compound	space group	system	functional	ionization potential [eV]
ScCl3	R-3	sheet, 4 layers	LDA	8.09